compound; space group; case; method; remark; surface formation energy [J m⁻²]
(110) Ca2Pd2Pt2P3 surface; I-4m2; -; r2SCAN; -; 1.16
(10-1) Bi3RuNb12O36 surface; P1; -; r2SCAN; may be polar; 0.90
YPd2In2; P21/m; (100) surface; r2SCAN; perhaps lowered by a distortion; 1.09
(401) PdSiS3 surface; C2/m; -; r²SCAN+rVV10; -; 0.18
(20-21) ZnHfN2 surface; P3m1; -; r2SCAN; -; 1.77
(11-23) Pd6S surface; P-31c; -; RPBE; -; 0.87
GdCuIn; P-62m; (20-21) surface; r2SCAN; -; 1.19
(10-14) Y4Rh9Si5 surface; R-3m; -; r2SCAN; -; 1.82
(11-23) ordered ZnSe0.8S0.2 surface; R3m; -; r2SCAN; -; 0.56
(20-21) Mg15Si surface; P-6m2; -; r2SCAN; -; 0.69
(110) PdCuZn3 surface; I4mm; -; r2SCAN; -; 1.13
Nb5In; C2/m; (101) surface; r2SCAN; -; 2.14
(010) ordered YSe0.75S0.25 surface; Cmmm; -; r2SCAN; -; 0.59
(210) TbAg4Cd surface; F-43m; -; r2SCAN; -; 1.13
(110) ZrCuSiAs surface; P4/nmm; -; r²SCAN+rVV10; -; 1.79
FeB-type YNi; Pnma; (001) surface, no spin; r2SCAN; -; 1.28
(100) AuSbTe surface; C2/m; -; r²SCAN+rVV10; -; 0.31
(011) TiW3 surface; Immm; -; r2SCAN; -; 3.34
LiSiF5; C2/c; (11-2) surface; r²SCAN+rVV10; perhaps lowered by a distortion; 0.40
PbGaO(BO3); Pnma; (100)-oriented surface; r2SCAN; -; 0.88
Mg4ScAl3Cr4S16; P2/m; (11-2) surface; r2SCAN; -; 0.98
LuY7Cr8Te8O48; P-1; (10-1) surface; r²SCAN+U; may be polar; 1.35
(01-15) ZnInAsTe surface; R3m; -; r2SCAN; may be polar; 0.62
(001) SrAu10Zn2 surface; Fmmm; -; r2SCAN; -; 0.91
TcFe12; R-3; (3-1-21) surface; r2SCAN; -; 2.66
Bi2(SeO3)2(SeO4); C2/c; (31-1) surface; r²SCAN+rVV10; perhaps lowered by a distortion; 0.44
(111) Ca2Cu3O5 surface; Cmmm; -; r²SCAN+rVV10; -; 1.27
(0001) Na2Pb2S3 surface; R-3m; -; r²SCAN+rVV10; -; 0.34
(10-12) CaZrNi2As2 surface; P-3m1; no spin; r²SCAN+rVV10; -; 1.44
(001) Rb3Ge4 surface; P-4; -; r2SCAN; -; 0.23
(110) CaCd3S4 surface; P-43m; -; r²SCAN+rVV10; -; 0.59
MnN (manganese mononitride); F-43m; (110)-oriented surface; r2SCAN; -; 1.41